We ran HSE06 on r2SCAN geometries on the recoil ejection of HfF5 from the surface of rearranged form of fluorinated monoclinic HfO2(-111), with F, then modified (O replaced by 2 F: 1.5 per nm²) (kick along the outward surface normal applied to HfF₅ as a unit, bridging ligands included, 2 Hf-O, 1 Hf-F and 5 F-Hf surface bonds, Hf 3.77 Å beneath the topmost atom, 1.31 nm² supercell, T = 0 K) (remark: not checked against measurements) and found that its frozen-atom removal energy (to take neutral HfF5 far away with every atom frozen) is 15.22 eV.